First-principles data

compound  theory  remark  log10 of the forward rate constant in s⁻¹ at 200 °C  log10 of the forward rate constant in s⁻¹ at 300 °C  log10 of the forward rate constant in s⁻¹ at 400 °C  log10 of the reverse rate constant in s⁻¹ at 300 °C, per site at unit coverages
PH2* -> PH* + H* on IrSi(011) with Si termination, in the b < a < c setting  harmonic transition-state theory on optB88-vdW//rev-vdW-DF2  the same calculation in rev-vdW-DF2 missed its lab check on barriers  7.3  8.3  9.1  7.5